First-principles data

am-InGaZnO4, O atom (bonded to 2 Ga and 1 Zn; 2.83 Å from the defect) at an O vacancy holding one H (charge -1; as H on metal; the missing O was bonded to 1 In and 3 Ga; nearest metals Ga at 2.0 Å, Ga at 2.2 Å, Ga at 2.5 Å, In at 2.5 Å and In at 2.9 Å)
functional: HSE06 on r²SCAN geometries
remark: such values missed their lab check; a learned potential made the glass; metals trap two of the electrons, and in HSE06 such forms are almost never as stable as charge +1
¹⁷O QCC (C_Q): 5.33 MHz